Compound  System  Functional  Remark  Result
reaction Co(tmeda)Cl2* → Co(tmeda)Cl* + Cl* on Co(0001)  tmeda: tetramethylethylenediamine  harmonic transition-state theory on r2SCAN+rVV10//rev-vdW-DF2  the same calculation in rev-vdW-DF2 missed its lab check on barriers; the path may not begin at the reactant's pose; it probably has a faster way to split; no saddle was found on the path; further bonds break past the saddle  log10 of the reaction probability per collision from the gas (300 °C) 0.0
reaction IrCp(CO)2* → IrCp(CO)* + CO* on Ir(100)  -  harmonic transition-state theory on r2SCAN+rVV10//rev-vdW-DF2  the same calculation in rev-vdW-DF2 missed its lab check on barriers; it probably has a faster way to split; no saddle, as the path falls straight to the products  log10 of the reaction probability per collision from the gas (300 °C) 0.0
the reaction Mo(CH2CHCH2)4* → Mo(CH2CHCH2)3(CH2CHCH)* + H* on Mo(110) precovered with 11.4 H per nm²  1.75 nm² cell  harmonic transition-state theory on RPBE//rev-vdW-DF2  any barrier to entering the layer is left out; may be too fast, as any rise to the separated fragments isn't counted  log10 of the reaction probability per collision from the gas (300 °C, if the layer doesn't block it) -12.5
elementary step NbF5* → NbF4* + F* on the Si termination of NbSi2(10-12) at 5.2 nm⁻² I precoverage  slab cell with a surface area of 1.53 nm²  harmonic transition-state theory on RPBE//rev-vdW-DF2  any barrier to entering the layer is left out; the saddle is mainly another motion than the bond's breaking; may be too fast, as any rise to the separated fragments isn't counted  log10 of the reaction probability per collision from the gas (300 °C, if the layer doesn't block it) -7.2
the reaction SiH3Cl* → SiH2Cl* + H* on Ni-terminated δ-Ni2Si(100) (axes b < a < c) precovered with 2.9 PF3 per nm²  1.05 nm² cell  harmonic transition-state theory on r2SCAN+rVV10//rev-vdW-DF2  the same calculation in rev-vdW-DF2 missed its lab check on clean surfaces' barriers  log10 of the reaction probability per collision from the gas (300 °C, if the layer doesn't block it) 0.0
SiH3N(CH3)2(ads) → SiH2N(CH3)2(ads) + H(ads) on Me-amd-precovered (3.2 nm⁻²) Co/Si-terminated CoSi(100)  1.56 nm² cell, Me-amd: N,N'-dimethylacetamidinate  harmonic transition-state theory on RPBE//rev-vdW-DF2  the layer has a lower arrangement that the search missed; any barrier to entering the layer is left out; may be too fast, as any rise to the separated fragments isn't counted  log10 of the reaction probability per collision from the gas (300 °C, if the layer doesn't block it) -19.2
the reaction H2* → 2 H* on Ru(10-15) precovered with 14.8 H per nm²  1.35 nm² cell  harmonic transition-state theory on optB88-vdW//rev-vdW-DF2  the same calculation in rev-vdW-DF2 missed its lab check on clean surfaces' barriers; the layer has a lower arrangement that the search missed  log10 of the reaction probability per collision from the gas (300 °C, if the layer doesn't block it) -0.7
reaction Rh(cod)(Cp)* → Rh(cyclo[CCHCHCHCH])(cod)* + H* on Rh(211) precovered with 7.9 O per nm²  1.78 nm² cell, cod: 1,5-cyclooctadiene  harmonic transition-state theory on r2SCAN+rVV10//rev-vdW-DF2  the same calculation in rev-vdW-DF2 missed its lab check on clean surfaces' barriers; the surface itself rearranges; the layer rearranges into a higher form than its reference, and a lower one may exist; the slab's lower magnetic state isn't used; may be too fast, as any rise to the separated fragments isn't counted  log10 of the reaction probability per collision from the gas (300 °C, if the layer doesn't block it) 0.0